The band of the Hf-Cl stretch of Cl bonded to Hf (the lower in wavenumber of 2 such; one mode per cell) at the reacting site after the step N-H* + HfCl4 → N-HfCl3* + HCl on aminated monoclinic HfO2(001) bearing 3.8 μ-NH2 and 3.8 μ-OH per nm² (cell covering 1.1 square nanometres) was studied in r²SCAN+rVV10 (remark: such values missed their lab check in r2SCAN+rVV10; the product may have lower forms; less sure, as it couples to atoms that were held), where its band position (harmonic approximation) equals 319 cm^-1 and its harmonic frequency with H replaced by D equals 318 cm^-1. Lithium diffusion via vacancies in rhodium silicide RhSi in Pnma, No. 62 (substitutional on the Si site, paired with a Si vacancy, b < a < c setting, chemical potentials limited by the elemental phases or spontaneous vacancy formation, competing compounds neglected) was studied in PBEsol on r²SCAN geometries (remark: the same calculation in r2SCAN missed its lab check; diffusion in real samples may be far faster), where its Rh-rich activation energy for diffusion via equilibrium vacancies equals 2.10 eV and its Si-rich activation energy for diffusion via equilibrium vacancies equals 3.87 eV. Within RPBE//rev-vdW-DF2, the reaction Ru(Me-amd)2(CO)2* → Ru(Me-amd)(CO)2* + Me-amd* on Al-terminated RuAl(100) precovered with 22.3 Ru per nm² (1.61 nm² cell, Me-amd: N,N'-dimethylacetamidinate) (remark: an adsorbed state may be short-lived; the surface itself rearranges; the layer rearranges into a higher form than its reference, and a lower one may exist; the search may have missed a lower arrangement of the layer; no saddle, as the path falls straight to the products; the top lies below the separated reactants or products) is found to have an energy of the highest point on the proposed path relative to the adsorbed reactant of -0.25 eV. the Ru(chd)(CO)3* → Ru(cyclo[CH2CHCHCHCHCH])(CO)3* + H* step on Ru(0001) with 3.8 CO per 100 Å² preadsorbed (1.59 nm² cell, chd: 1,3-cyclohexadiene) was studied in harmonic transition-state theory on RPBE//rev-vdW-DF2 (remark: may be too fast, as any rise to the separated fragments isn't counted), where its base-10 logarithm of the forward reaction rate constant in s⁻¹ at 200 °C equals 1.5, its base-10 logarithm of the forward reaction rate constant in s⁻¹ at 300 °C equals 3.7, its base-10 logarithm of the forward reaction rate constant in s⁻¹ at 400 °C equals 5.3 and its log10 γ (reaction probability per gas-phase collision with the surface, no blocking by the layer, 300 °C) equals -10.3. Within ωB97X-D3(BJ), the transition state of the gas-phase protolysis W(NH2)Cl4 + NH3 → W(NH2)2Cl3 + HCl (doublet path) is found to have an interatomic distance R(W-Cl) of the cleaving bond of 3.09 Å, a Mayer bond index of the breaking W···Cl bond of 0.24, an interatomic distance R(H-N) of the cleaving bond of 1.74 Å, a Mayer bond index of the breaking H···N bond of 0.11, a W-N distance (forming bond) of 2.01 Å and a MBO of the forming W–N bond of 0.98. A Zn atom (bonded to 4 O at 1.89 to 2.02 Å) (the lower in coupling of 2 such) in amorphous In-Ga-Zn oxide (In:Ga:Zn = 2:3:1) (defect-free, quenched sample 6) was studied in r2SCAN (remark: such values missed their lab check; a learned potential made the glass; the sign means little, as η is near 1), where its C_Q(⁶⁷Zn) equals 14.7 MHz and its asymmetry parameter η of the electric field gradient tensor equals 0.93. The band of the bend of OH bonded to Al (mixed with the motion of the slab's own bonds; the lower in wavenumber of 2 such; one mode per cell) at the reacting site before the step Al-O-H* + Hf(NMe2)4 → Al-O-Hf(NMe2)3* + HNMe2 (earlier: AlMe3 monomer binds at O-H and loses Me as CH4, then H2O replaces the grafted group's Me with OH, releasing CH4 (twice)) on α-cristobalite SiO2(101) surface with 4.9 single silanol groups per nm² (cell covering 1.6 square nanometres) was studied in rev-vdW-DF2 (remark: such values missed their lab check in r2SCAN+rVV10; less sure, as it couples to atoms that were held), where its band position (harmonic approximation) equals 652 cm^-1. Within r2SCAN, an H-containing Si vacancy near the interface of Si3N4 on (001) Si (depth in Si = 1.2 Å, relative to interface 1) (remark: one site in one model; includes a wider rearrangement of the stack; its rebonding leaves an atom further out short of a bond; the passivant doesn't stay bonded at the defect; its depth differs with its charge; not checked against measurements) is found to have a dissociation energy for release of a free H atom, defect charge q = 0 in both initial and final states of 2.55 eV. Within harmonic transition-state theory on RPBE//rev-vdW-DF2, H-H bond scission in adsorbed H2 to give 2 H* on Mo(321) precovered by 10.8 O nm⁻² (1.11 nm² of surface per periodic cell) is found to have a base-10 logarithm of the forward reaction rate constant in s⁻¹ at 200 °C of 11.3, a base-10 logarithm of the forward reaction rate constant in s⁻¹ at 300 °C of 11.5, a base-10 logarithm of the forward reaction rate constant in s⁻¹ at 400 °C of 11.7 and a log10 γ (reaction probability per gas-phase collision with the surface, no blocking by the layer, 300 °C) of -2.8. The reaction Ge-Ge + H2 → Ge-H + H-Ge of one molecule with one Ge-Ge bond in amorphous GeSe (at one 2.5 Å bond picked for a low product, with the attacked Ge bonded to 3 Se and 1 Ge, and the leaving Ge to 4 Ge at angles of 82°, 107° and 112° to the bond) was studied in PBE0-D3(BJ) on r²SCAN+rVV10 geometries (remark: barely checked against measurements; a learned potential made the glass; probably about 0.2 eV too low, to judge by coupled cluster on molecules), where its transition state energy ETS (referenced to the free gas and pristine glass) equals 1.83 eV and its barrier to reaction from the molecule's energetically most favourable state beside the bond equals 1.53 eV. Within DD-r²SCAN, oxygen at an interstitial site paired with a substitutional gold impurity (O_{i}–Au_{Si}) in diamond cubic Si in Fd-3m, No. 227 (energetically preferred configuration in each charge state) is found to have a charge-state transition level (+/0) referenced to the VBM of 0.27 eV, a pressure dependence of the (+1/0) level above EV, d(ET − EV)/dP of 1 meV/GPa and a pressure coefficient of the (+1/0) transition level relative to the conduction band, as depth below the CBM of -18 meV/GPa. Within PBEsol on HSE06 geometries, a lithium substitutional on aluminum paired with a gallium substitutional on aluminum (Li_{Al}–Ga_{Al}) in wurtzite AlN in P63mc, No. 186 (charge -1, spin 1/2, about Cs symmetry, nucleus: N with 3 Al at 1.82 to 1.84 Å and 1 Li at 1.95 Å, 3.36 Å from the atom with the most spin) is found to have a ¹⁴N Fermi contact hyperfine constant of 1.44 MHz, an axial part b of the ¹⁴N hyperfine interaction (A∥ = a_iso + 2b) of 2.10 MHz, a ¹⁴N nuclear quadrupole coupling constant of -0.50 MHz and a net spin within the atom's Voronoi cell of 0.043 electrons. the aqueous conversion of [WO2(C2H2O3)(OH)2]²⁻ (octahedral, singlet, ligand bound by 1 alcohol O and 1 carboxyl O) to [WO3(C2H2O3)]²⁻ (trigonal bipyramidal, singlet, ligand bound by 1 alcohol O and 1 carboxyl O) (balanced by liquid water; ligand, in any protonation state: glycolate) was studied in ωB97M-V/SMD//B3LYP-D4 with 12 explicit outer waters and a learned potential's vibrations (remark: not checked against measurements; unsure by about 10 kJ/mol), where its standard-state Gibbs free energy change (25 °C) equals 13.0 kJ mol⁻¹. The band of the bend of OH bonded to Si (one mode per cell) at the reacting site after the step O-SiH2(NEt2)* + H2O → O-SiH2(OH)* + HNEt2 (earlier: SiH2(NEt2)2 binds at O-H and loses NEt2 as HNEt2) on a-InGaZnO4 surface at a coverage of 6.9 OH/nm² (cell covering 1.2 square nanometres) was studied in r²SCAN+rVV10 (remark: such values missed their lab check in r2SCAN+rVV10; one small patch, and a learned potential made the glass; the product may have lower forms), where its band position (harmonic approximation) equals 1210 cm^-1 and its harmonic frequency with H replaced by D equals 879 cm^-1. Within rev-vdW-DF2, Al(C2H5)3/Al3Ta(110) (Al termination, CH3O precoverage 8.6 nm⁻²) (1.4 nm² of surface per periodic cell) (remark: this method missed its lab check on clean surfaces; the layer has a lower arrangement that the search missed) is found to have an E_ads (negative if bound) of -0.62 eV. Within r²SCAN+rVV10, a C atom (bonded to H, 2 C and Sc, and to Cu of the surface) of intact adsorbed ScCp3 on pristine Cu(111) (areal coverage of 1.14 per square nanometer) (remark: partly dissociated, with a bond stretched by over 18%) is found to have a bonded C–H distance of 1.12 Å, a carbon–carbon bond length of 1.44 Å, a bonded C–Sc distance of 2.62 Å, an adsorbate–substrate bond distance d(C–Cu) of 2.38 Å and a height above the topmost non-hydrogen atom of the adsorbate-free surface of 2.3 Å. Within LAK on r²SCAN geometries, an H atom (of a hydroxyl; nearest O at 0.973 and 2.18 Å; its O has In at 2.12 Å (which has 4 O), In at 2.32 Å (5 O), In at 2.60 Å (6 O)) at interstitial H (charge +1; as a hydroxyl; nearest metals In at 2.5 Å, In at 2.7 Å, In at 2.8 Å, Zn at 2.9 Å and Zn at 3.1 Å) in amorphous In-Ga-Zn-O (In:Ga:Zn = 2:1:3) (remark: such values missed their lab check, which had only other elements; a learned potential made the glass) is found to have a ²H quadrupole coupling C_Q (eQV_zz/h) of 0.280 MHz and an asymmetry parameter η of the electric field gradient tensor of 0.06. Within HSE06 on r²SCAN geometries, an O atom (bonded to 2 Ga and 1 Zn; 2.84 Å from the defect) at interstitial H (charge -1; as a hydroxyl; nearest metals Zn at 2.2 Å, Zn at 2.4 Å, Ga at 2.5 Å, Ga at 3.0 Å and Ga at 3.0 Å) in amorphous Ga-Zn oxide (Ga:Zn = 1:1) (remark: such values missed their lab check; a learned potential made the glass; metals trap two of the electrons; includes a lasting rearrangement of the glass) is found to have a ¹⁷O NMR quadrupolar coupling parameter C_Q of 5.88 MHz. the zinc oxide ZnO in P63mc, No. 186 (wurtzite phase, (11-20) biaxial tension, equal in-plane strains, zero stress normal to the plane) was studied in r2SCAN, where its bond distance r_Zn–O (bond with the largest elongation, ε_biaxial = 0%) equals 1.982 Å, its bond distance r_Zn–O (bond with the largest elongation, ε_biaxial = 0.8%) equals 1.986 Å, its bond distance r_Zn–O (bond with the largest elongation, ε_biaxial = 2%) equals 1.994 Å, its bond distance r_Zn–O (bond with the largest elongation, ε_biaxial = 4%) equals 2.015 Å, its bond distance r_Zn–O (bond with the largest elongation, ε_biaxial = 6%) equals 2.041 Å and its bond distance r_Zn–O (bond with the largest elongation, ε_biaxial = 8%) equals 2.072 Å. Within LAK on r²SCAN geometries, an H atom (neighbours Zn at 1.62 Å (which has 3 O), In at 2.12 Å (4 O); nearest O at 2.73 and 2.83 Å) at an O vacancy holding two H (charge 0; as two H on metals; the missing O was bonded to 2 In and 2 Zn; nearest metals Zn at 1.9 Å, In at 2.4 Å, Zn at 2.6 Å, In at 2.8 Å and Zn at 3.0 Å) in amorphous In-Zn oxide (In:Zn = 1:2) (remark: such values missed their lab check, which had only other elements; a learned potential made the glass) is found to have a ²H quadrupole coupling C_Q (eQV_zz/h) of 0.050 MHz and an asymmetry parameter η of the electric field gradient tensor of 0.52. Within r²SCAN+rVV10, one Sn atom on a free-standing octahedral (1T) HfSe2 monolayer missing one Se atom from the upper face and a nearest Se atom from the lower face (where the adatom comes to rest) is found to have an atoms-in-molecules (AIM) charge on Sn of -0.48 e and a d_min(Sn–Hf) of 3.00 Å. Within PBEsol, Ti diffusion along the coincidence interface of Cu(111) with bcc Ta(110) (14:10 coincidence cell, rotation angle 10.2°, Ta strained by 3.1% and -2.7%) (remark: the same calculation in r2SCAN missed its lab check; an idealized interface) is found to have an E(substitutional Ti) − E(most stable Ti state there) of 0.00 eV and a relative energy of the substitutional Ti–vacancy pair on Cu sites, referenced to the most stable Ti state there of 0.56 eV. One NO molecule in amorphous SiO2 with one OH group to six Si (modelled as Si36O75H6) was studied in rev-vdW-DF2 on r²SCAN+rVV10 geometries (remark: not checked against measurements; the glass is a bond-switching model; the search can miss sites where the gas takes an electron or reacts; in some cells the top is approximate, as no saddle converged, or what the saddle joins is unconfirmed), where its median percolation barrier for permeation through 5 glass cells, each measured from the free gas equals 0.52 eV and its migration barrier from the lowest-energy site to the highest saddle point on the most favorable path through the glass, median across 5 simulation cells equals 0.80 eV. A molybdenum substitutional on aluminum (Mo_{Al}) in zinc-blende AlAs in F-43m, No. 216 (atoms exchanged with reservoirs of the pure elements) was studied in HSE06 (remark: a hybrid suits this metal reservoir poorly; not checked against measurements), where its formation energy (EF = Eg/2) equals 3.14 eV, its favoured charge state with the Fermi energy at the middle of the band gap equals 1 e, its energy of formation for net charge +1 with the electron chemical potential at the VBM equals 2.09 eV and its energy of formation for net charge 0 with the electron chemical potential at the VBM equals 3.23 eV. Within PBEsol on HSE06 geometries, hydrogen at an interstitial site paired with a scandium substitutional on zirconium (H_{i}–Sc_{Zr}) in monoclinic ZrO2 (defect charge -1, electron spin 1/2, point symmetry ~C1) (remark: this charge is never the stable one) is found to have a total net spin on hydrogen atoms of 0.05 electrons, a total net spin on oxygen atoms of 0.29 electrons, a total net spin on scandium atoms of 0.01 electrons and a total net spin on zirconium atoms of 0.65 electrons. F⁻ attack with NH4⁺ on the Ge-Ge bond of Ge(OH)3-GeH3 in aqueous solution (germanium cluster model) (3 extra explicit H2O, [preassociated etchant] = 1 M, associative mechanism) was studied in r²SCAN-D4/SMD//B3LYP-D4 (remark: this method missed its lab check), where its ΔGPC relative to isolated reactants (T = 25 °C) equals 40.6 kJ mol⁻¹. Within r²SCAN+rVV10, polar orthorhombic (Pca21) HfO2 with Ag on 6.25% of the cation sites and compensating vacancies on 4.69% of the O sites (stress-free, one quasi-random Hf30Ag2O61 cell) is found to have a mean Born dynamical charge of Ag of 1.27 e, a mean Born dynamical charge of Hf of 5.16 e and a mean Born dynamical charge of O of -2.58 e. a free-standing (101) film of 6 cation layers cut from tetragonal (P42/nmc) HfO2 (indexed on a 3.6 × 3.6 × 5.2 Å cell, with 2 H2O taken up on each face, doped with 2 Gd for Hf and 1 O vacancy per 45 Å² cell, dopants in the second cation layer at the face with the lower vacuum level before doping) was studied in r²SCAN on r²SCAN+rVV10 geometries (remark: not checked against measurements; sensitive to the arrangement of H), where its Δ(ΔE_vac) on doping (higher minus lower vacuum-level face of the undoped film) equals 1.25 eV. the gas-phase ligand exchange WHCl5 + BH3 → WH2Cl4 + BH2Cl was studied in transition-state theory with Eckart tunneling on ωB97M-V//ωB97X-D3(BJ) (ωB97X-V for some structures) (remark: not checked against measurements; in ωB97M-V at 300 °C it's limited by collisions, so only an upper bound; overstated, as the saddle lies below the reactants; another path may be far faster), where its log10 of the reaction efficiency k/k_coll at 100 °C in the high-pressure limit equals 0.0, its log10 of the reaction efficiency k/k_coll at 200 °C in the high-pressure limit equals 0.0, its log10 of the reaction efficiency k/k_coll at 300 °C in the high-pressure limit equals 0.0 and its log10 of the reaction efficiency k/k_coll at 400 °C in the high-pressure limit equals -0.2. Within r2SCAN, a vanadium substitutional on silicon paired with a scandium substitutional on silicon in 4H-SiC (kk configuration on Si sites, total magnetic moment 1 μ_B for q = -1 and 2 μ_B for q = -2) (remark: the pair isn't bound at some charges; this method missed its lab check) is found to have a charge-state transition level (-/2-) referenced to the VBM of 2.48 eV and a charge-state transition level (-/2-) under the CBM of 0.12 eV. the (50-51) twin boundary in WC-type MoP was studied in r²SCAN + Landauer transport (remark: this method missed its lab check on pure metals' clean boundaries; a lower structure may exist; may not be converged), where its specific resistance equals 2.31 fΩ m², its mean electron reflectance equals 58.3 % and its Landauer G/A equals 0.2527 ×10¹⁵ S/m². Within PBEsol on r²SCAN geometries, Be substituted at the Ru position in non-crystalline Ru72B28 (mean of the per-site values) (remark: not checked against measurements; a learned potential made the glass; sites were chosen for an easy hop of the host's atom) is found to have an E_bind to an adjacent Ru vacancy (> 0 for attraction) of -0.18 eV and a barrier to jump into a neighbouring Ru vacancy of 0.46 eV.